Calculated properties

## gas-phase ligand metathesis Pt(acac)2 + SiH₂I₂ → Pt(acac)I + SiH₂IOC(CH₃)(CHC(CH₃)(O)), acac: acetylacetonate
ωB97X-D3(BJ) results
Pt-O distance (reacting bond in the first reactant): 1.99 Å
Pt-O Mayer bond order (reacting bond in the first reactant): 1.21
Hirshfeld charge on the Pt in the first reactant: 0.34 e
Si-I distance (reacting bond in the second reactant): 2.41 Å
Si-I Mayer bond order (reacting bond in the second reactant): 1.18
Hirshfeld charge on the Si in the second reactant: 0.24 e

## the product complex of the gas-phase ligand exchange Pt(acac)2 + AlI3 → Pt(acac)I + Al(acac)I2, singlet; acac: acetylacetonate
ωB97X-D3(BJ) results
Pt-O distance (bond that the reaction breaks): 3.31 Å
Pt-O Mayer bond order (bond that the reaction breaks): 0.00
Al-I distance (bond that the reaction breaks): 4.40 Å
Al-I Mayer bond order (bond that the reaction breaks): 0.00
Pt-I distance (bond that the reaction forms): 2.55 Å
Pt-I Mayer bond order (bond that the reaction forms): 0.89